formula, space group, system, theory, result, observed
Mg2BeO3, #36, -, DFT-r2SCAN, ρ 3.00 g/cm³; cohesive energy (E_coh) 5.49 eV atom⁻¹, -
Na4MgWO6, #12, -, r2SCAN+rVV10, ρ 4.97 g/cm³; decomposition energy (negative if stable) 62 meV atom⁻¹; cohesive energy (E_coh) 4.94 eV atom⁻¹, -
LaMnFeCrN4, #144, non-spin-polarized, DFT-r2SCAN, ρ 6.44 g/cm³; cohesive energy (E_coh) 4.80 eV atom⁻¹; density of states at the Fermi level 0.819 per eV per atom, -
Ti10TaW2MoN14, #1, -, DFT-r2SCAN, ρ 8.05 g/cm³; decomposition energy (negative if stable) 101 meV atom⁻¹; cohesive energy (E_coh) 6.62 eV atom⁻¹; density of states at the Fermi level 0.37 per eV per atom, -
AgGa2ZrO6, C2/c, -, DFT-r2SCAN, ρ 5.68 g/cm³; decomposition energy (negative if stable) 144 meV atom⁻¹; cohesive energy (E_coh) 5.20 eV atom⁻¹, -
VO2(B), #12, -, DFT-r2SCAN, ρ 4.07 g/cm³; decomposition energy (negative if stable) -12 meV atom⁻¹; cohesive energy (E_coh) 6.09 eV atom⁻¹; density of states at the Fermi level 0.30 per eV per atom, "density 4.05 g/cm³ (VO2(B)); VO2 (monoclinic, P21/c): cohesive energy 5.9241 eV per atom (0 K)"
LaMgTiN3, #33, -, DFT-r2SCAN, ρ 4.68 g/cm³; decomposition energy (negative if stable) 38 meV atom⁻¹; cohesive energy (E_coh) 5.63 eV atom⁻¹, -
MoNi2Si2, Pbcm, -, DFT-r2SCAN, ρ 7.45 g/cm³; decomposition energy (negative if stable) 57 meV atom⁻¹; cohesive energy (E_coh) 5.31 eV atom⁻¹; density of states at the Fermi level 0.27 per eV per atom, -
WNi3P4, #12, -, r2SCAN+rVV10, ρ 7.83 g/cm³; decomposition energy (negative if stable) 32 meV atom⁻¹; cohesive energy (E_coh) 5.14 eV atom⁻¹; density of states at the Fermi level 0.33 per eV per atom, -
1T-CoS2, -, -, r2SCAN+rVV10, ρ 4.57 g/cm³; cohesive energy (E_coh) 4.08 eV atom⁻¹; density of states at the Fermi level 0.722 per eV per atom, CoS2 (Pa-3): density 4.732 g/cm³
Cu2SiO3(SeO3), P1, -, r2SCAN+rVV10, ρ 4.37 g/cm³; decomposition energy (negative if stable) 48 meV atom⁻¹; cohesive energy (E_coh) 4.73 eV atom⁻¹, -
Ti4MnCo3, #229, -, DFT-r2SCAN, ρ 6.66 g/cm³; decomposition energy (negative if stable) 6 meV atom⁻¹; cohesive energy (E_coh) 4.86 eV atom⁻¹; density of states at the Fermi level 0.53 per eV per atom, -
YCuAlP, #129, -, r2SCAN+rVV10, ρ 4.73 g/cm³; decomposition energy (negative if stable) 399 meV atom⁻¹; cohesive energy (E_coh) 4.60 eV atom⁻¹; density of states at the Fermi level 0.40 per eV per atom, -
Sr2IrSiSe6, #65, -, DFT-r2SCAN, ρ 6.11 g/cm³; decomposition energy (negative if stable) 329 meV atom⁻¹; cohesive energy (E_coh) 3.98 eV atom⁻¹; density of states at the Fermi level 0.44 per eV per atom, -
MoAu3P2, #11, non-spin-polarized, r2SCAN+rVV10, ρ 12.07 g/cm³; cohesive energy (E_coh) 4.33 eV atom⁻¹; density of states at the Fermi level 0.179 per eV per atom, -
ScTiPt2, Cmcm, -, DFT-r2SCAN, ρ 11.65 g/cm³; decomposition energy (negative if stable) 19 meV atom⁻¹; cohesive energy (E_coh) 6.17 eV atom⁻¹; density of states at the Fermi level 0.46 per eV per atom, -